DFT results

bare Cu(111), ordered monolayer of the phosphonic acid C11H23O3P (R-PO(OH)2 → RPO3H* + ½ H2, R = undec-10-enyl) by BEEF-vdW on rev-vdW-DF2 geometries (remark: not checked against measurements; a small difference, which magnifies errors) → reaction energy per additional molecule as coverage goes from 3.64 to 4.55 nm⁻² (negative if favourable) -1.5 eV, reaction energy per additional molecule as coverage goes from 4.55 to 5.21 nm⁻² (negative if favourable) -0.4 eV